{"compound": "Ni3Si", "space_group": "Pm-3m", "system": "neutral Si-on-Ni antisite defect (SiNi), 32 atoms/cell", "method": "LDA", "density of states within about 0.4 eV of the Fermi energy [states/eV per atom]": 0.507}
{"compound": "Ba2CaNb4O12Pb", "space_group": "Fmmm", "method": "r²SCAN", "density of states within about 0.4 eV of the Fermi energy [states/eV per atom]": 0.283}
{"compound": "face-centered cubic Mg", "system": "Au on a lattice site (AuMg), 1 of 27 replaced", "method": "PBEsol+D3(BJ)", "density of states within about 0.4 eV of the Fermi energy [states/eV per atom]": 0.466}
{"compound": "CN5Zr6", "space_group": "P-3m1", "system": "neutral N vacancy (VN) (site 3 of 3), 36 atoms/cell", "method": "r²SCAN", "density of states within about 0.4 eV of the Fermi energy [states/eV per atom]": 0.284}
{"compound": "NbMoS2Se2", "space_group": "P3m1", "system": "W substituting for Mo, 1 in 4", "method": "PBE+D3(BJ)", "remark": "doubtful", "density of states within about 0.4 eV of the Fermi energy [states/eV per atom]": 0.386}
{"compound": "LaSe4Y3", "space_group": "Pm-3m", "system": "Zr atom occupying a La lattice site (ZrLa), 1 of 4 replaced", "method": "r²SCAN", "density of states within about 0.4 eV of the Fermi energy [states/eV per atom]": 0.531}
{"compound": "C6Hf5Nb", "space_group": "P-3m1", "system": "Ta atom occupying a Nb lattice site (TaNb), 1 of 4 replaced", "method": "r²SCAN", "density of states within about 0.4 eV of the Fermi energy [states/eV per atom]": 0.183}
{"compound": "Co3GePdSi3", "space_group": "R3", "system": "Pb atom occupying a Ge lattice site (PbGe), 1 of 4 replaced", "method": "AM05", "density of states within about 0.4 eV of the Fermi energy [states/eV per atom]": 0.382}
{"compound": "Al4PdZn", "space_group": "I422", "system": "Ga atom occupying a Zn lattice site (GaZn), 1 of 4 replaced", "method": "LDA", "density of states within about 0.4 eV of the Fermi energy [states/eV per atom]": 0.331}
{"compound": "NZr", "space_group": "Immm", "system": "Hf atom occupying a Zr lattice site (HfZr), biaxial ε∥ = +3% on (110), 6.25% Hf", "method": "GGA-PBEsol", "density of states within about 0.4 eV of the Fermi energy [states/eV per atom]": 0.317}
{"compound": "Ca4In2N", "space_group": "I4_1/amd", "method": "GGA-PBEsol", "density of states within about 0.4 eV of the Fermi energy [states/eV per atom]": 0.309}
{"compound": "NiPtV", "space_group": "Pmmm", "method": "r²SCAN", "density of states within about 0.4 eV of the Fermi energy [states/eV per atom]": 0.772}
{"compound": "CInNb2 MAX phase", "space_group": "P6_3/mmc", "method": "WC", "density of states within about 0.4 eV of the Fermi energy [states/eV per atom]": 0.447}
{"compound": "AlCo2Ta", "space_group": "P4/mmm", "method": "RPBE", "density of states within about 0.4 eV of the Fermi energy [states/eV per atom]": 0.721}
{"compound": "AgAl", "space_group": "Pm", "system": "(001) biaxial strain, ε∥ = +1.5%", "method": "GGA-PBEsol", "remark": "doubtful: the k-mesh, or the interpolation on it, may be too coarse", "density of states within about 0.4 eV of the Fermi energy [states/eV per atom]": 0.319}
{"compound": "GeSn", "space_group": "Pm", "system": "P atom occupying a Ge lattice site (PGe) (next to 2 Ge and 2 Sn), 25% P substitution", "method": "LDA", "density of states within about 0.4 eV of the Fermi energy [states/eV per atom]": 0.191}
{"compound": "NiCu2Al3", "space_group": "P2/m", "system": "neutral Ni vacancy, 24-atom cell", "method": "r²SCAN", "density of states within about 0.4 eV of the Fermi energy [states/eV per atom]": 0.197}
{"compound": "NbSe2Te2W", "space_group": "P-6m2", "system": "Ta atom occupying a W lattice site (TaW), 1 of 4 replaced", "method": "vdW-DF-C09", "remark": "doubtful", "density of states within about 0.4 eV of the Fermi energy [states/eV per atom]": 0.545}
{"compound": "Pb2Ge5Si5", "space_group": "P3m1", "system": "neutral Si vacancy (site 3 of 5), 36-atom cell", "method": "TPSS", "density of states within about 0.4 eV of the Fermi energy [states/eV per atom]": 0.228}
{"compound": "C2HfZr", "space_group": "P4/mmm", "system": "N atom occupying a C lattice site (NC) (next to 2 Hf and 4 Zr), 1 of 16 replaced", "method": "GGA-PBE", "density of states within about 0.4 eV of the Fermi energy [states/eV per atom]": 0.153}
{"compound": "hexagonal GeMnNi", "system": "Au atom occupying a Ni lattice site (AuNi), 16.7% Au substitution", "method": "GGA-PBE", "density of states within about 0.4 eV of the Fermi energy [states/eV per atom]": 0.670, "spin polarization near the Fermi level [%]": -16.72, "net μ_spin per cell [Bohr magnetons]": 18.05, "max. atomic spin moment ms [Bohr magnetons]": 2.917}
{"compound": "BaEuO6Ti2", "space_group": "P4/mmm", "system": "N atom occupying an O lattice site (NO) (site 1 of 2), 8.33% N substitution", "method": "GGA-PBEsol", "density of states within about 0.4 eV of the Fermi energy [states/eV per atom]": 0.319, "spin polarization near the Fermi level [%]": 99.22, "net μ_spin per cell [Bohr magnetons]": 13, "max. atomic spin moment ms [Bohr magnetons]": 6.310}
{"compound": "Nb2AlC MAX phase", "space_group": "P63/mmc", "method": "r²SCAN", "density of states within about 0.4 eV of the Fermi energy [states/eV per atom]": 0.339}
{"compound": "hcp Co", "system": "Pt on a lattice site (PtCo), 6.25% Pt substitution", "method": "optB88-vdW", "density of states within about 0.4 eV of the Fermi energy [states/eV per atom]": 1.001, "spin polarization near the Fermi level [%]": -42.53, "net μ_spin per cell [Bohr magnetons]": 23.86, "max. atomic spin moment ms [Bohr magnetons]": 1.591}
{"compound": "MnP-type GeNi(010) surface", "system": "film 5.2 angstroms in thickness", "method": "GGA-PBE", "density of states within about 0.4 eV of the Fermi energy [states/eV per atom]": 0.551}
{"compound": "SiSn", "space_group": "Ama2", "system": "neutral Sn vacancy (next to 2 Si and 2 Sn), 48-atom cell", "method": "GGA-PBE", "density of states within about 0.4 eV of the Fermi energy [states/eV per atom]": 0.397}
{"compound": "Bi2Se", "space_group": "I4_1/amd", "system": "C atom occupying a Se lattice site (CSe), 1 of 8 replaced", "method": "GGA-PBEsol", "density of states within about 0.4 eV of the Fermi energy [states/eV per atom]": 0.384}
{"compound": "TaRu3", "space_group": "Pm-3m", "system": "Fe substituting for Ru, 1 in 24", "method": "GGA-PBE", "density of states within about 0.4 eV of the Fermi energy [states/eV per atom]": 1.111, "spin polarization near the Fermi level [%]": -2.93, "net μ_spin per cell [Bohr magnetons]": 1.714, "max. atomic spin moment ms [Bohr magnetons]": 2.011}
{"compound": "CdGa2", "space_group": "P-3m1", "system": "Zn atom occupying a Ga lattice site (ZnGa), 1 of 18 replaced", "method": "vdW-DF", "remark": "doubtful", "density of states within about 0.4 eV of the Fermi energy [states/eV per atom]": 0.347}
{"compound": "Al3Ga2", "space_group": "Immm", "system": "neutral Al-on-Ga antisite defect (AlGa), 35 atoms/cell", "method": "GGA-PBEsol", "density of states within about 0.4 eV of the Fermi energy [states/eV per atom]": 0.399}
{"compound": "Hf2AuAl3", "space_group": "R-3m", "system": "Zr substituting for Hf, 25% Zr", "method": "GGA-PBEsol", "density of states within about 0.4 eV of the Fermi energy [states/eV per atom]": 0.634}
{"compound": "Ge", "system": "As on a lattice site (AsGe), 6.25% As substitution", "method": "GFN1-xTB (tight binding)", "density of states within about 0.4 eV of the Fermi energy [states/eV per atom]": 0.226}